First-principles data

According to harmonic transition-state theory on rev-vdW-DF2, the Ru(CH₃)(CO)₂* fragmentation step giving Ru(CO)₂* + CH₃* on an Ru(0001) slab (remark: this method missed its lab check on barriers; a ligand is bound by another atom than usual) has a log10 of the forward rate constant in s⁻¹ (200 °C) of 8.8, a log10 of the forward rate constant in s⁻¹ (300 °C) of 9.3, a log10 of the forward rate constant in s⁻¹ (400 °C) of 9.6 and a log10 of the backward rate constant in s⁻¹ (300 °C, per site at unit coverages) of 6.3.
At the harmonic transition-state theory on r2SCAN+rVV10//rev-vdW-DF2 level, breakdown of Al(CH₃)₂ already adsorbed on Al/Ru-terminated RuAl(110) into Al(CH₃)* and CH₃* (remark: the same calculation in rev-vdW-DF2 missed its lab check on barriers; no saddle, as the path falls straight to the products; the slab's lower magnetic state isn't used) shows a log10 of the forward rate constant in s⁻¹ (200 °C) of 12.2, a log10 of the forward rate constant in s⁻¹ (300 °C) of 12.2, a log10 of the forward rate constant in s⁻¹ (400 °C) of 12.2 and a log10 of the backward rate constant in s⁻¹ (300 °C, per site at unit coverages) of 9.9.
According to harmonic transition-state theory on rev-vdW-DF2, adsorbed Ti(C₆H₆)₂ splitting into adsorbed Ti(C₆H₆) and C₆H₆ on the C54-TiSi₂(131) slab (Si/Ti-terminated, axes a < b < c) (remark: this method missed its lab check on barriers; the saddle is mainly another motion than the bond's breaking) has a log10 of the forward rate constant in s⁻¹ (200 °C) of 6.2, a log10 of the forward rate constant in s⁻¹ (300 °C) of 7.1, a log10 of the forward rate constant in s⁻¹ (400 °C) of 7.8, a log10 of the backward rate constant in s⁻¹ (300 °C, per site at unit coverages) of -9.2 and a log10 of the reaction probability per collision from the gas (300 °C) of 0.0.
According to harmonic transition-state theory on RPBE//rev-vdW-DF2, H transfer from adsorbed CH₂C(CH₂)NH to the Ni/Si-terminated NiSi(010) surface (unit cell with b < a < c) to give CH₂C(CH₂)N* and H* has a log10 of the forward rate constant in s⁻¹ (200 °C) of 2.1, a log10 of the forward rate constant in s⁻¹ (300 °C) of 4.0, a log10 of the forward rate constant in s⁻¹ (400 °C) of 5.3 and a log10 of the backward rate constant in s⁻¹ (300 °C, per site at unit coverages) of 4.0.